Simulation summary

Crystal & Case & Theory & Remark & Change in adsorption energy from the clean surface (positive if weaker) [eV] \\
\hline
HCl adsorbed on Ru/Si-terminated CsCl-type RuSi(110) precovered with 7.2 Cl per nm² & lateral cell area: 0.97 nm² & r2SCAN+rVV10//rev-vdW-DF2 & the same calculation in rev-vdW-DF2 missed its lab check on clean surfaces; an adsorbed state may be short-lived; it binds differently on the clean surface & -0.13 \\